crystal, symmetry, case, method, result
Ir2Ni, P-3m1, "+2% uniaxial strain along [11-20], other dimensions held", HISS, magnetization M 0.4 μB/atom
calcium magnesium oxide, No. 59, "(001) biaxial strain, ε = +1.6%", r2SCAN meta-GGA, length of lattice vector a 3.198 Å; unit-cell parameter b 4.672 Å; cell parameter along the c axis 6.350 Å; ρ 3.373 g/cm³; nearest-neighbor distance averaged over all atoms 2.188 Å; shortest Ca–neighbor distance in the first coordination shell 2.313 Å
BiCuO2, No. 194, -, GGA-PBEsol, atomic volume 17 Å3/atom
Sr2CaIn3Bi6, No. 12, sheared by +1.5% between the [001] and [010] axes, GGA-PBEsol, frequency of the lowest Γ-point optical mode (negative values denote imaginary frequencies) 28.90 1/cm